Calculated properties

| Formula | Space group | Case | Functional | Result |
|---|---|---|---|---|
| V4AuAlB2 | No. 38 | - | DFT-PBEsol | calculated energy band gap 0.00 eV |
| Y4Au3Zn | No. 25 | neutral Zn vacancy defect, 32-atom cell | DFT (r2SCAN) | average outward breathing displacement of the defect's nearest neighbours -0.007 Å; maximum change in position of a host atom 0.056 Å |